Simulation summary

crystal, symmetry, case, method, remark, result
attack of H3PO4(aq) that breaks the Si–N bond of Si(NHSiH3)3-NH2 (a cluster representing silicon nitride), -, "3 further explicit waters, etchant at 1 mol/L, associative path", r2SCAN-D4/SMD//B3LYP-D4, this method missed its lab check; the change with temperature is unreliable; ωB97M-V's Si-N barriers are far below those from measured etch rates, log10 of the per-bond transition state theory rate in s⁻¹ at 80 °C in 1 M etchant 8.7; log10 of the per-bond transition state theory rate in s⁻¹ at 160 °C in 1 M etchant 7.6
monoclinic HfO2, P2_1/c, "cobalt at the hafnium position, charge -2, spin 3/2, about C1 symmetry, nucleus: O with 2 Hf at 1.98 to 2.00 Å and 1 Co at 2.16 Å, 2.16 Å from the atom with the most spin", PBEsol on HSE06 geometries, -, isotropic hyperfine interaction with the oxygen-17 nucleus -11.2 MHz; ¹⁷O axial hyperfine parameter b with A∥ = a + 2b -3.61 MHz; eQV_zz/h at the ¹⁷O nucleus -0.65 MHz; Voronoi spin population of the atom 0.065 electrons
non-crystalline In–Ga–Zn oxide with [In]:[Ga]:[Zn] = 3:1:2, -, "O atom (neighbours Ga at 1.84 Å (which has 4 O), Zn at 1.94 Å (4 O), In at 2.13 Å (6 O)), defect-free, quenched sample 2, 1 eV broadening, energy scale calibrated to ZnO's measured peak", LAK with a full core hole on r2SCAN geometries, not checked against measurements; a learned potential made the glass, O K-edge absorption cross section at the 1st of 3 peaks 1.11 Mb; σ_abs at O K-edge peak 2 of 3 0.93 Mb; oxygen K-edge X-ray absorption cross section at peak 3 of 3 0.57 Mb
short-circuited metal-ferroelectric-metal capacitor of P4mm KNbO3(001) with VO2-terminated SrVO3(001) as the metal, -, "17 cation planes thick, ending in KO, cubic perovskite SrVO3 strained to fit the film, abrupt single-domain model, at the interface that the polarization points away from", r2SCAN+rVV10, not checked against measurements, vertical distance between the outermost film cations and the electrode's surface plane 1.93 angstrom; buckling of the first electrode layer 0.17 angstrom; Q_Bader/A of the electrode's nearer half 1.08 e/nm²; mean O Bader charge (outermost O sites of the film) -1.08 e; z(outermost O) − z(outermost cations) in the film (z pointing outward) 0.08 angstrom